First-principles data

Within r2SCAN, Zr2AlC(11-20) surface [R-3m] (6.6 Å film) is found to have a surface energy of 2.2 J/m2. Within PBEsol, the (010) surface of Ta2Au [Fmmm] (10.6 Å film) is found to have a surface energy of 2.4 J/m2. Ta2NbO6(001) surface [P4_2/mnm] (13.0 Å film) was studied in r2SCAN, where its surface energy equals 1.9 J/m2. Within HSE06, ScZr2Zn5(100) surface [I4/mmm] (6.6 Å film) (remark: doubtful: it includes the strain energy of another functional's geometry) is found to have a surface energy of 1.6 J/m2. The (100) surface of V3Ga2 [P4/mbm] (9.8 Å film) was studied in HSE06 (remark: doubtful: it includes the strain energy of another functional's geometry), where its surface energy equals 2.6 J/m2. ZrSnO4(100) surface [I-4m2] (9.9 Å film) was studied in PBEsol, where its surface energy equals 1.1 J/m2. Within PBEsol, ordered Cd0.4Zn0.6S0.4Se0.6(100) surface [Imm2] (4.0 Å film) is found to have a surface energy of 0.3 J/m2. Within HSE06, ordered Nb2W0.5Mo2.5(110) surface [P4/mmm] (9.0 Å film) (remark: doubtful: it includes the strain energy of another functional's geometry) is found to have a surface energy of 3.0 J/m2. Within vdW-DF-cx, BaZn(110) surface [Pm-3m] (5.6 Å film) (remark: doubtful: it includes the strain energy of another functional's geometry) is found to have a surface energy of 0.8 J/m2. Within rSCAN, NaLiTe(010) surface [Pnma] (4.6 Å film) (remark: doubtful: it includes the strain energy of another functional's geometry) is found to have a surface energy of 0.4 J/m2. Within MACE-MPA-0 (machine-learned potential), antifluorite lithium sulfide(110) surface (4.0 Å film) is found to have a surface energy of 0.5 J/m2. LaIr2Ge2(100) surface [P4/nmm] (8.5 Å film) was studied in LDA (remark: doubtful: it includes the strain energy of another functional's geometry), where its surface energy equals 1.6 J/m2. The (110) surface of B2CS [I-42d] (8.8 Å film) was studied in LDA (remark: doubtful: it includes the strain energy of another functional's geometry), where its surface energy equals 2.0 J/m2. Au3Ag2Sn2(100) surface [C2/m] (9.9 Å film) was studied in HSE06 (remark: doubtful: it includes the strain energy of another functional's geometry), where its surface energy equals 0.6 J/m2. Within WC, strontium orthostannate(110) surface [Cmce] (5.2 Å film) is found to have a surface energy of 1.2 J/m2. Within BLYP, Mg2TaN3(110) surface [C2/c] (5.0 Å film) (remark: doubtful: it includes the strain energy of another functional's geometry) is found to have a surface energy of 1.2 J/m2. Within optPBE-vdW, the (101) surface of Mo4BSi [P4/mcc] (7.4 Å film) (remark: doubtful: it includes the strain energy of another functional's geometry) is found to have a surface energy of 2.6 J/m2. The (10-10) surface of Ti6In2N [P-3m1] (5.1 Å film) was studied in r2SCAN+D3(BJ)-ATM, where its surface energy equals 1.9 J/m2. PdCuGa(100) surface [I4mm] (7.7 Å film) was studied in PET-MAD-S 1.6 (machine-learned potential), where its surface energy equals 1.6 J/m2. The (001) surface of CaRhSn2 [Cmcm] (7.5 Å film) was studied in r2SCAN+SOC, where its surface energy equals 0.9 J/m2. Within PBEsol, AuIn6Bi2(100) surface [P2/m] (13.4 Å film) is found to have a surface energy of 0.5 J/m2. Within r2SCAN, the (001) surface of TiVSn [I4/mmm] (7.1 Å film) is found to have a surface energy of 0.9 J/m2. ordered In0.5Ga0.5As(010) surface [Amm2] (8.2 Å film) was studied in SG4 (remark: doubtful: it includes the strain energy of another functional's geometry), where its surface energy equals 0.5 J/m2. Within PBEsol, the (001) surface of CoNi2Se4 [C2/m] (5.3 Å film) is found to have a surface energy of 0.8 J/m2.